Computed values

Task: estimate the CCSD(T)//ωB97X-D3(BJ) result for gaseous RuMeF3 (name: trifluoro(methyl)ruthenium) (remark: not checked against measurements; a ground state's spin is unsure).
Answer: vertical ionization energy 10.16 eV, EA_v 2.15 eV and adiabatic EA 3.25 eV

Task: estimate the CCSD(T)//ωB97X-D3(BJ) result for gaseous Sb(iPr)Cl2 (name: dichloro(isopropyl)antimony) (remark: not checked against measurements).
Answer: vertical ionization energy 9.26 eV, IE_ad 8.83 eV, adiabatic EA 1.55 eV and anion vertical electron detachment energy (VEDE) 3.25 eV

Task: estimate the CCSD(T)//ωB97X-D3(BJ) result for gaseous TeCl(OMe) (name: chloro(methoxo)tellurium) (remark: not checked against measurements).
Answer: vertical ionization energy 8.55 eV, IE_ad 8.35 eV, EA_v 0.40 eV, adiabatic EA 1.89 eV and anion vertical electron detachment energy (VEDE) 3.28 eV

Q: What does CCSD(T)//ωB97X-D3(BJ) give for gaseous Ti(NEtMe) (name: (ethylmethylamido)titanium) (remark: not checked against measurements; a ground state's spin is unsure)?
A: The vertical ionization energy is 5.96 eV, the adiabatic ionisation potential (AIP) for forming the rearranged cation is 5.61 eV, the EA_v is 0.73 eV and the adiabatic EA is 0.85 eV.

Task: estimate the PBE0-D3(BJ)//ωB97X-D3(BJ) result for gaseous CaMe2 (name: dimethylcalcium) (remark: not checked against measurements).
Answer: vertical ionization energy 7.11 eV, IE_ad 6.91 eV, EA_v 0.58 eV, adiabatic EA 0.74 eV and anion vertical electron detachment energy (VEDE) 0.76 eV

Task: estimate the CCSD(T)//ωB97X-D3(BJ) result for gaseous Se(CF3) (name: (trifluoromethyl)selenium) (remark: not checked against measurements).
Answer: vertical ionization energy 10.20 eV, IE_ad 9.95 eV, EA_v 2.79 eV, adiabatic EA 2.96 eV and anion vertical electron detachment energy (VEDE) 3.13 eV

Q: What does PBE0-D3(BJ)//ωB97X-D3(BJ) give for gaseous n-C3F7I (name: heptafluoro-1-iodopropane)?
A: The vertical ionization energy is 10.30 eV and the IE_ad is 9.97 eV.

Task: estimate the CCSD(T)//ωB97X-D3(BJ) result for gaseous W(NO) (name: nitrosyltungsten) (remark: not checked against measurements; a ground state's spin is unsure).
Answer: vertical ionization energy 8.11 eV, IE_ad 8.06 eV, EA_v 1.88 eV, adiabatic EA 1.96 eV and anion vertical electron detachment energy (VEDE) 1.96 eV